DFT results

Within r²SCAN (VASP, relaxed), Se in a void of the film (site 2, with 2 Ti, 4 Ge and 2 Si as neighbours) at a contact of amorphous Ti0.50(Si,Ge)0.50 on Si0.5Ge0.5, sample 21 is found to have an E_seg relative to the bulk of -2.68 eV, a change in electron barrier height (ΔΦ_B,n) of 0.189 eV and a ΔV (doped − undoped) of 16.4 Å^3.

Within r²SCAN (our DFT code, unrelaxed), a-Ti0.33Si0.67/Si interface model 3 with B_Si in plane 3 (site 1, 4 Si in the first shell) is found to have an E_seg relative to the bulk of -0.303 eV and a change in electron barrier height (ΔΦ_B,n) of 0.712 eV.

Within r²SCAN (VASP, relaxed, spin orbit: False), a-Ti0.33(Si,Ge)0.67/Si0.5Ge0.5 (contact sample 1, dopant: Sb on Ge, plane 2, site 4, NN: 3 Ge, 1 Si) is found to have an E_seg relative to the bulk of -0.664 eV, a change in electron barrier height (ΔΦ_B,n) of -0.615 eV and a ΔV (doped − undoped) of 7.02 Å^3.

the As-doped a-Ti0.50(Si,Ge)0.50/Si0.5Ge0.5 interface (sample 1, dopant on Si site 3 in layer 1, coordination 1 Ti + 1 Ge + 2 Si) was studied in r²SCAN (VASP, relaxed), where its E_seg relative to the bulk equals -1.06 eV, its change in electron barrier height (ΔΦ_B,n) equals -0.291 eV and its ΔV (doped − undoped) equals 4.00 Å^3.

Si0.5Ge0.5 contacted by an amorphous Ti0.50(Si,Ge)0.50 film containing sulfur on germanium site 1 (adjacent to 4 Ti, 2 Ge and 1 Si, sample 22) was studied in r²SCAN (VASP, relaxed), where its E_seg relative to the bulk equals -3.04 eV, its change in electron barrier height (ΔΦ_B,n) equals 0.0727 eV and its ΔV (doped − undoped) equals -2.02 Å^3.

Within PET-MAD (a learned potential, unrelaxed), the S dopant occupying Ge site 1 in plane 1 of an amorphous Ti0.50Ge0.50 contact to Ge (1 Ti and 4 Ge nearest neighbors, sample 3) is found to have an E_seg relative to the bulk of -1.11 eV.

the S dopant occupying Si site 3 in plane 1 of an amorphous Ti0.50Si0.50 contact to Si (6 Ti and 2 Si nearest neighbors, sample 11) was studied in HSE06 with spin–orbit coupling, where its E_seg relative to the bulk equals -2.87 eV and its change in electron barrier height (ΔΦ_B,n) equals 0.169 eV.

Within r²SCAN (VASP, relaxed, k points: 6), a-Ti0.50Si0.50/Si interface model 11 with As_Si in plane 4 (site 1, 4 Si in the first shell) is found to have an E_seg relative to the bulk of -0.0674 eV, a change in electron barrier height (ΔΦ_B,n) of -0.348 eV and a ΔV (doped − undoped) of 1.50 Å^3.